Calculated properties

| Crystal | Theory | Shortest interatomic distance to Ta at the top of the lowest hopping barrier [Å] | Adatom height at the transition state of the easiest hop, relative to the clean surface's outermost atom [Å] | net atomic charge from Bader analysis at the saddle of the easiest hop [e] | abs(m$_{s}$) of the adatom from Hirshfeld partitioning, saddle point of the lowest-barrier hop [Bohr magnetons] |
|---|---|---|---|---|---|
| Cl adatom on Ta(100) | r2SCAN+rVV10 | 2.36 | 2.45 | -0.70 | 0.00 |